Calculated properties

In2WN2 [P63/mmc]; PET-MAD, harmonic, on a structure that the potential relaxed and DFT didn't; lowest optical phonon at Γ (negative if imaginary) by a learned potential: 21 cm⁻¹; highest phonon at Γ without the LO shift by a learned potential: 752 cm⁻¹; lowest phonon among the waves that double the cell (negative if imaginary) by a learned potential: 14 cm⁻¹; most imaginary phonon (negative, or 0 if there is none) by a learned potential: 0 cm⁻¹; top of the phonon spectrum by a learned potential: 752 cm⁻¹; mean phonon frequency by a learned potential: 294 cm⁻¹
larnite (dicalcium silicate); a learned potential, harmonic, on a structure that the potential relaxed and DFT didn't; lowest optical phonon at Γ (negative if imaginary) by a learned potential: 102 cm⁻¹; highest phonon at Γ without the LO shift by a learned potential: 1011 cm⁻¹; lowest phonon among the waves that double the cell (negative if imaginary) by a learned potential: 60 cm⁻¹; most imaginary phonon (negative, or 0 if there is none) by a learned potential: 0 cm⁻¹; top of the phonon spectrum by a learned potential: 1091 cm⁻¹; mean phonon frequency by a learned potential: 415 cm⁻¹
Sr3VSb3 [C2/m]; PET-OMat, harmonic, on a structure that the potential relaxed and DFT didn't; lowest optical phonon at Γ (negative if imaginary) by a learned potential: 29 cm⁻¹; highest phonon at Γ without the LO shift by a learned potential: 250 cm⁻¹; lowest phonon among the waves that double the cell (negative if imaginary) by a learned potential: 16 cm⁻¹; most imaginary phonon (negative, or 0 if there is none) by a learned potential: 0 cm⁻¹; top of the phonon spectrum by a learned potential: 250 cm⁻¹; mean phonon frequency by a learned potential: 104 cm⁻¹
Tl2MoO6 [C2/c]; PET-MAD, harmonic, on a structure that the potential relaxed and DFT didn't; lowest optical phonon at Γ (negative if imaginary) by a learned potential: -3 cm⁻¹; highest phonon at Γ without the LO shift by a learned potential: 879 cm⁻¹; lowest phonon among the waves that double the cell (negative if imaginary) by a learned potential: 13 cm⁻¹; top of the phonon spectrum by a learned potential: 885 cm⁻¹
cesium tetrabromomanganate(II) [P42/nnm]; PET-OMat, harmonic, on a structure that the potential relaxed and DFT didn't; lowest optical phonon at Γ (negative if imaginary) by a learned potential: 4 cm⁻¹; highest phonon at Γ without the LO shift by a learned potential: 231 cm⁻¹; lowest phonon among the waves that double the cell (negative if imaginary) by a learned potential: -6 cm⁻¹; top of the phonon spectrum by a learned potential: 232 cm⁻¹
Ag2ScCl7 [P-1]; a learned potential, harmonic, on a structure that the potential relaxed and DFT didn't; lowest optical phonon at Γ (negative if imaginary) by a learned potential: 10 cm⁻¹; highest phonon at Γ without the LO shift by a learned potential: 408 cm⁻¹; lowest phonon among the waves that double the cell (negative if imaginary) by a learned potential: 4 cm⁻¹; most imaginary phonon (negative, or 0 if there is none) by a learned potential: 0 cm⁻¹; top of the phonon spectrum by a learned potential: 410 cm⁻¹; mean phonon frequency by a learned potential: 170 cm⁻¹
Y2Ge3N4 [Pma2]; PET-MAD, harmonic, on a structure that the potential relaxed and DFT didn't; lowest optical phonon at Γ (negative if imaginary) by a learned potential: 42 cm⁻¹; highest phonon at Γ without the LO shift by a learned potential: 739 cm⁻¹; lowest phonon among the waves that double the cell (negative if imaginary) by a learned potential: 21 cm⁻¹; most imaginary phonon (negative, or 0 if there is none) by a learned potential: 0 cm⁻¹; top of the phonon spectrum by a learned potential: 739 cm⁻¹; mean phonon frequency by a learned potential: 337 cm⁻¹
SrY2NiO5 [P4/mbm]; PET-MAD, harmonic, on a structure that the potential relaxed and DFT didn't; lowest optical phonon at Γ (negative if imaginary) by a learned potential: 88 cm⁻¹; highest phonon at Γ without the LO shift by a learned potential: 662 cm⁻¹; lowest phonon among the waves that double the cell (negative if imaginary) by a learned potential: 74 cm⁻¹; most imaginary phonon (negative, or 0 if there is none) by a learned potential: 0 cm⁻¹; top of the phonon spectrum by a learned potential: 707 cm⁻¹; mean phonon frequency by a learned potential: 299 cm⁻¹
Ni4AlPSe4 [P-3m1]; PET-OMat, harmonic, on a structure that the potential relaxed and DFT didn't; lowest optical phonon at Γ (negative if imaginary) by a learned potential: 16 cm⁻¹; highest phonon at Γ without the LO shift by a learned potential: 427 cm⁻¹; lowest phonon among the waves that double the cell (negative if imaginary) by a learned potential: -13 cm⁻¹; most imaginary phonon (negative, or 0 if there is none) by a learned potential: -13 cm⁻¹; top of the phonon spectrum by a learned potential: 427 cm⁻¹
Sr2InAlO5 [Ima2]; PET-MAD, harmonic, on a structure that the potential relaxed and DFT didn't; lowest optical phonon at Γ (negative if imaginary) by a learned potential: -47 cm⁻¹; highest phonon at Γ without the LO shift by a learned potential: 782 cm⁻¹; lowest phonon among the waves that double the cell (negative if imaginary) by a learned potential: -46 cm⁻¹; most imaginary phonon (negative, or 0 if there is none) by a learned potential: -47 cm⁻¹; top of the phonon spectrum by a learned potential: 849 cm⁻¹
In2SnO4 [P21/c]; PET-MAD, harmonic, on a structure that the potential relaxed and DFT didn't; lowest optical phonon at Γ (negative if imaginary) by a learned potential: 19 cm⁻¹; highest phonon at Γ without the LO shift by a learned potential: 618 cm⁻¹; lowest phonon among the waves that double the cell (negative if imaginary) by a learned potential: 8 cm⁻¹; most imaginary phonon (negative, or 0 if there is none) by a learned potential: 0 cm⁻¹; top of the phonon spectrum by a learned potential: 640 cm⁻¹; mean phonon frequency by a learned potential: 306 cm⁻¹
In2Al [P4/nmm]; PET-MAD, harmonic, on a structure that the potential relaxed and DFT didn't; lowest optical phonon at Γ (negative if imaginary) by a learned potential: -4 cm⁻¹; highest phonon at Γ without the LO shift by a learned potential: 329 cm⁻¹; lowest phonon among the waves that double the cell (negative if imaginary) by a learned potential: -5 cm⁻¹; top of the phonon spectrum by a learned potential: 335 cm⁻¹
Ti4Si [C2/m]; PET-OMat, harmonic, on a structure that the potential relaxed and DFT didn't; lowest optical phonon at Γ (negative if imaginary) by a learned potential: -41 cm⁻¹; highest phonon at Γ without the LO shift by a learned potential: 434 cm⁻¹; lowest phonon among the waves that double the cell (negative if imaginary) by a learned potential: -41 cm⁻¹; most imaginary phonon (negative, or 0 if there is none) by a learned potential: -41 cm⁻¹; top of the phonon spectrum by a learned potential: 434 cm⁻¹
Mg3AgSb3 [Cm]; PET-MAD, harmonic, on a structure that the potential relaxed and DFT didn't; lowest optical phonon at Γ (negative if imaginary) by a learned potential: 5 cm⁻¹; highest phonon at Γ without the LO shift by a learned potential: 254 cm⁻¹; lowest phonon among the waves that double the cell (negative if imaginary) by a learned potential: 3 cm⁻¹; most imaginary phonon (negative, or 0 if there is none) by a learned potential: 0 cm⁻¹; top of the phonon spectrum by a learned potential: 302 cm⁻¹; mean phonon frequency by a learned potential: 135 cm⁻¹
AgGa4P3Se2 [C2/c]; PET-MAD, harmonic, on a structure that the potential relaxed and DFT didn't; lowest optical phonon at Γ (negative if imaginary) by a learned potential: 14 cm⁻¹; highest phonon at Γ without the LO shift by a learned potential: 378 cm⁻¹; lowest phonon among the waves that double the cell (negative if imaginary) by a learned potential: 7 cm⁻¹; most imaginary phonon (negative, or 0 if there is none) by a learned potential: 0 cm⁻¹; top of the phonon spectrum by a learned potential: 379 cm⁻¹; mean phonon frequency by a learned potential: 196 cm⁻¹
Zn4PF5 [P2]; PET-MAD, harmonic, on a structure that the potential relaxed and DFT didn't; lowest optical phonon at Γ (negative if imaginary) by a learned potential: 24 cm⁻¹; highest phonon at Γ without the LO shift by a learned potential: 511 cm⁻¹; lowest phonon among the waves that double the cell (negative if imaginary) by a learned potential: 12 cm⁻¹; most imaginary phonon (negative, or 0 if there is none) by a learned potential: 0 cm⁻¹; top of the phonon spectrum by a learned potential: 515 cm⁻¹; mean phonon frequency by a learned potential: 238 cm⁻¹